Rb3CuI2 (space group Immm) (+0.5% isotropic strain within the (001) plane) was studied in LDA+U, where its calculated energy band gap equals 2.30 eV.